First-principles data

RhGa2Al6 [P-62m] by HSE12s → calculated energy gap 0.0 eV